Computed values

Q: What does hybrid DFT (HSE06) give for SnHo2Te (space group No. 141)?
A: The formation energy is -1.21 eV/atom.

Q: What does DFT (r2SCAN) give for In2Li7 (space group No. 164)?
A: The formation energy is -0.26 eV/atom.